Computed values

Q: What does DFT-r2SCAN give for a (01-15)-oriented Fe6CoGe surface (space group R-3m)?
A: The surface formation energy is 2.3 J/m2.

Q: What does DFT-r2SCAN give for a (0001)-oriented HfAuGa surface (space group P-6m2)?
A: The surface formation energy is 1.7 J/m2.

Task: estimate the DFT-r2SCAN result for a (110)-oriented NaIn8 surface (space group I4/mmm).
Answer: surface formation energy 0.3 J/m2

Q: What does DFT-r2SCAN give for the (10-10) surface of Nb3S4 (space group P63/m)?
A: The surface formation energy is 0.8 J/m2.